PBEsol predicts that a neutral Co vacancy in La2Co2GeSi (P4mm) (24-atom cell) has an electronic DOS in a window of about ±0.4 eV centered on the Fermi energy of 0.735 states/eV per atom, a spin polarisation of the electronic states near the Fermi level of 6.55 %, a net magnetic moment of the simulation cell (spin only) of 2.064 μB and a highest spin magnetic moment among all atomic sites of 0.567 μB.
HSE06 gives an As-on-Co substitution in TaCo2 (Fd-3m, No. 227) (1 out of 16) an electronic DOS in a window of about ±0.4 eV centered on the Fermi energy of 0.487 states/eV per atom, a spin polarisation of the electronic states near the Fermi level of 29.47 %, a net magnetic moment of the simulation cell (spin only) of 31.95 μB and a highest spin magnetic moment among all atomic sites of 2.190 μB.